Simulation summary

compound & symmetry & case & functional & remark & result \\
\hline
gaseous GaMe(NCO) & - & name: (isocyanato)(methyl)gallium & binary-encounter-Bethe (BEB) theory on G0W0 levels//ωB97X-D3(BJ) & not checked against measurements & total electron impact ionisation cross-section at 70 eV 11.0 Å²; total electron impact ionisation cross-section at 100 eV 11.0 Å²; total electron impact ionisation cross-section at 200 eV 9.16 Å²; total electron impact ionisation cross-section at 500 eV 5.73 Å²; total electron impact ionisation cross-section at 1000 eV 3.61 Å² \\
HNMe2 adsorbed on bare tetragonal SrTiO3(001), TiO2-ended & - & coverage 0.83 per nm², intact & r2SCAN+rVV10 & the real surface's reconstruction is left out & E_def(surface) 0.15 eV; energy cost of distorting the adsorbate from its free geometry to its adsorbed geometry 0.03 eV; interaction energy (E_int) of the distorted fragments, adsorbate and surface -1.73 eV; dispersion component of the adsorption energy from the nonlocal correlation functional -0.27 eV \\
bulk solid phase of CuCl2 & C2/m & etch reaction CuCl2(s) + HNMe2(g) → CuCl(NMe2)(g) + HCl(g) & RPBE//r2SCAN+rVV10 & only r2SCAN+rVV10 has a lab check's verdict & overall energy of reaction per atom etched 0.60 eV \\
reaction Ru(tmm)(CO)2* → Ru(tmm)(CO)* + CO* on Al/Ru-terminated RuAl(110) & - & tmm: trimethylenemethane & harmonic transition-state theory on rev-vdW-DF2 & this method missed its lab check on barriers & base-10 logarithm of the forward reaction rate constant in s⁻¹ at 200 °C 10.3; base-10 logarithm of the forward reaction rate constant in s⁻¹ at 300 °C 10.8; base-10 logarithm of the forward reaction rate constant in s⁻¹ at 400 °C 11.1; log10(k_rev/s⁻¹) at 300 °C, per site at unit coverages 7.2 \\
clean Cu(111) surface & - & C atom (in C6H18N3Sn; bonded to 3 H and N; one of 6 alike) of reacted Sn(NMe2)4 (split into C6H18N3Sn (on Cu) and C2H6N (on Cu)), adsorbed at an areal density of 0.67/nm² & r2SCAN ΔSCF on r2SCAN+rVV10 geometries & not checked against measurements; other products may be lower & vacuum-referenced C 1s binding-energy shift (using the adsorbate-free surface work function) relative to C bonded to 3 H and N in gaseous Sn(NMe2)4 -1.16 eV; initial-state ΔBE of C 1s (reference: C bonded to 3 H and N in Sn(NMe2)4 vapor, work function of the adsorbate-free surface added) 0.80 eV; final-state (screening) part of the C 1s shift (relative to C bonded to 3 H and N in gaseous Sn(NMe2)4, after adding the adsorbate-free surface's work function) -1.96 eV \\
AlN(10-10) passivated with one NH2 group per top-layer Al and one H atom per top-layer N & - & reaction N-AlMeCl* + NH2 → N-AlMe(NH2)* + Cl (ligand's substitution by a radical; following N-H* + AlMe2Cl → N-AlMeCl* + CH4; the grafted Al is bonded to one N and one NH2 of the surface), computational cell spanning 0.93 nm^2 & r2SCAN+rVV10 & not checked against measurements & ΔE from infinitely separated reactants to infinitely separated products 0.84 eV; ΔE_rxn from separated reactants to products still adsorbed on the surface -0.63 eV; energy cost of releasing the product molecule from the surface into the gas phase 1.46 eV \\
HF-induced cleavage of the Si-C bond of SiF3-CH2F in water (cluster model of an as-deposited or plasma-treated low-k film) & - & explicit solvation by 3 further H2O, 1 mol dm⁻³ etchant, by an associative mechanism & ωB97M-V/SMD//B3LYP-D4 & this method missed its lab check & reactant complex (RC) electronic energy relative to infinitely separated reactants -23.3 kJ mol⁻¹; electronic energy of the first transition state relative to the separated reactants (Si-F forms, Si-O forms and H transfer) 3.7 kJ/mol; adduct-intermediate electronic energy measured from the reactants at infinite separation -47.5 kJ mol⁻¹; electronic energy ΔEel of the second TS (H transfer with rupture of the Si–C bond) referenced to the infinitely separated reactants 57.4 kJ mol⁻¹; electronic energy change from the isolated reactants to the product complex -169.1 kJ mol⁻¹ \\
H12Si108 model of a-Si:H with 10% H & - & reaction Si-H + CH3OH → Si-OCH3 + H2 of one molecule with one Si-H bond, bond length 1.49 Å at one typical site, Si under attack bonded to 1 H and 3 Si, leaving H to 1 Si & r2SCAN on r2SCAN+rVV10 geometries & barely checked against measurements; a learned potential made the glass; probably about 0.2 eV too low, to judge by coupled cluster on molecules & ETS − E(lowest state of the molecule beside the bond) 2.25 eV \\
reactant complex of the gas-phase protolysis Si(CH3)3(N(CH3)2) + CH3C(O)OH → Si(CH3)2(N(CH3)2)(OC(CH3)(O)) + CH4 & - & total electron spin 0 & ωB97X-D3(BJ) & - & Si–C distance (bond broken in the reaction) 1.87 Å; Si–C Mayer BO (bond cleaved in the reaction) 1.17; H–O distance (bond broken in the reaction) 1.02 Å; H–O Mayer BO (bond cleaved in the reaction) 0.87; Si-O bond distance (bond that forms during the reaction) 3.68 Å; MBO of the Si–O bond that forms in the reaction 0.00 \\
Cl on O's site in amorphous In-Ga-Zn oxide (In:Ga:Zn = 1:3:6) & - & at an O site originally bonded to Ga at 1.83 Å, Zn at 2.04 Å, In at 2.13 Å & HSE & a learned potential made the glass; not checked against measurements; one site in one model & Fermi level, counted upwards from the conduction band minimum, at which the ion takes two electrons and parts into a neutral O vacancy and a distant ion (charge +1) 0.59 eV \\
bilayer of a-Hf0.5Zr0.5O2 on top of a-SiO2 & - & Zr atom (bonded to 5 O at 1.94 to 2.16 Å; 2.0 Å from the defect's centre; 1.3 Å into the amorphous Hf0.5Zr0.5O2 from the interface) at an O vacancy (charge +2; 0.3 Å into the amorphous Hf0.5Zr0.5O2 from the interface) in a stack & HSE06 ΔSCF & atoms' shifts narrowly missed their lab check; one small model of the interface; includes a wider rearrangement of the stack; atoms move off their sites & ΔBE(Zr 3d) vs. the interior mean of defect-free amorphous Hf0.5Zr0.5O2 0.95 eV \\
tetragonal TiTaN2 & No. 141 & vacancy-mediated Pd diffusion, ordered alloy, substitutional on the N site, paired with a N vacancy & RPBE on r2SCAN geometries & not checked against measurements & vacancy–solute binding energy, positive for attraction 0.38 eV \\
splitting of surface-bound Al(CH3)2Cl into surface-bound Al(CH3)2 and Cl on the Al/Co-terminated (110) face of CoAl already carrying 3.3 PF3 adsorbates per square nanometer & - & periodic surface cell of 0.91 square nanometres & harmonic transition-state theory on optB88-vdW//rev-vdW-DF2 & the same calculation in rev-vdW-DF2 missed its lab check on clean surfaces' barriers; an adsorbate has partly split; the saddle is mainly another motion than the bond's breaking; may be too fast, as any rise to the separated fragments isn't counted & base-10 logarithm of the forward reaction rate constant in s⁻¹ at 200 °C 11.2; base-10 logarithm of the forward reaction rate constant in s⁻¹ at 300 °C 11.4; base-10 logarithm of the forward reaction rate constant in s⁻¹ at 400 °C 11.5 \\
bilayer of WSiGeN4 (N-Si-N-W-N-Ge-N from the bottom) on WSiGeN4 (N-Ge-N-W-N-Si-N from the bottom) sliding from AbBcBbA BcCaCcB to AbBcBbA CaAbAaC stacking & - & stacking listed bottom to top, anions in uppercase & r2SCAN+rVV10 & this method missed its lab check & shear domain-wall width w from the Frenkel-Kontorova (FK) model 6.72 nm \\
SiH4 adsorbed on Co/Si-terminated CoSi(100) precovered with 1.3 iPr-amd per nm² & - & 1.56 nm² cell, iPr-amd: N,N'-diisopropylacetamidinate & rev-vdW-DF2 & it may split as it lands & closest Si(ads)–Co(surf) contact 2.29 Å; closest H(ads)–Co(surf) contact 1.51 Å; max. Si-H bond length (adsorbate) 1.87 Å \\
orthorhombic zirconium disilicide & No. 63 & solute Rh atoms, chemical potentials bounded by the elemental phases or spontaneous vacancy formation, competing compounds not considered & optB86b-vdW on r2SCAN geometries & not checked against measurements & equilibrium interstitial diffusion activation energy Q in the Zr-rich limit, measured from its lowest-energy site 3.32 eV; equilibrium interstitial diffusion activation energy Q in the Si-rich limit, measured from its lowest-energy site 3.02 eV \\
non-crystalline Ga-Zn oxide of metal composition Ga:Zn = 1:2 & - & Zn atom (bonded to 4 O; 2.26 Å from the defect) at an O vacancy (charge +2; the missing O was bonded to 1 Ga and 3 Zn; nearest metals Ga at 1.8 Å, Zn at 2.2 Å, Zn at 2.3 Å, Zn at 2.3 Å and Zn at 3.1 Å) & LAK on r2SCAN geometries & such values missed their lab check; a learned potential made the glass & C_Q (e²qQ/h) of ⁶⁷Zn 45.8 MHz \\
bare Mo(110) & - & F atom (bonded to Ti, and to Mo of the surface; one of 3 alike) of intact adsorbed TiF4, coverage 0.89 per nm² & PBEsol ΔSCF on r2SCAN+rVV10 geometries & its lab check passed, but had no case like this & BE(F 1s) relative to the Fermi edge with single-line experimental calibration 684.49 eV \\
amorphous Ga2O3 & - & O atom (bonded to 3 Ga; 3.96 Å from the defect) at interstitial H (charge +1; as a hydroxyl; nearest metals Ga at 2.4 Å, Ga at 2.4 Å, Ga at 2.5 Å, Ga at 2.5 Å and Ga at 2.6 Å) & r²SCAN & not checked against measurements; a learned potential made the glass; without the cell's charged background, about 0.2 eV higher per unit of positive charge; with the core hole its sign may differ & initial-state O 1s core-level binding energy shift relative to the O average in the defect-free film 0.21 eV; defect-induced initial-state shift in the O 1s binding energy of the same atom 0.16 eV \\
wurtzite gallium nitride & - & Li–S defect pair (Li_Ga–S_N), charge -1, atom: Ga with 3 N at 1.92 to 1.93 Å and 1 S at 2.22 Å, 2.2 Å from the defect & PBEsol ΔSCF on r2SCAN geometries & such values missed their lab check, which had only other elements & binding-energy shift of the Ga 2p photoemission peak from its position in the defect-free material -0.08 eV \\
vapor-phase ligand metathesis of SiH(CH2CH3)2(CH3) with Zn(C2H5)2 giving SiH(CH2CH3)3 and Zn(C2H5)(CH3) & - & - & PBE0-D3(BJ)//ωB97X-D3(BJ) & not checked against measurements & enthalpy of reaction at 298 K -9.3 kJ mol⁻¹ \\
gaseous RuCpH(CO) & - & name: carbonyl(cyclopentadienyl)hydridoruthenium & G0W0@ωB97X-D3(BJ)//ωB97X-D3(BJ) & not checked against measurements & vertical ionization energy from occupied level 1 (counted from the HOMO, degenerate levels as one) 7.7 eV; vertical ionization energy from occupied level 2 (counted from the HOMO, degenerate levels as one) 8.4 eV; vertical ionization energy from occupied level 3 (counted from the HOMO, degenerate levels as one) 8.7 eV; vertical ionization energy from occupied level 4 (counted from the HOMO, degenerate levels as one) 9.7 eV; vertical ionization energy from occupied level 5 (counted from the HOMO, degenerate levels as one) 10.3 eV; vertical ionization energy from occupied level 6 (counted from the HOMO, degenerate levels as one) 10.9 eV \\
reaction Co(CO)* → Co* + CO* on Si-terminated CoSi2(111) precovered with 2.7 Co per nm² & - & periodic surface cell of 1.12 square nanometres & rev-vdW-DF2 & this method missed its lab check on clean surfaces' barriers; only an estimate, as no saddle converged & TS energy shift, covered minus clean surface, gas-referenced -0.29 eV \\
W replacing Al at the coincidence interface of NiAl(110) with O-terminated α-quartz SiO2(0001) & - & most stable site, solute coverage 1 atom per 1.74 nm², 15:8 coincidence cell, 30° rotation, SiO2 strained 2.9% and 0.8% & r²SCAN & an idealized interface, with no sites tried inside the SiO2; the partner has distorted & distance from the W solute to the nearest Ni atom 2.38 Å; distance from the W solute to the nearest Al atom 2.94 Å; Bader charge of solute W 0.70 e; Hirshfeld spin moment of the W solute 0.00 μ_B; Voronoi atomic volume of segregated W 11.9 Å³ \\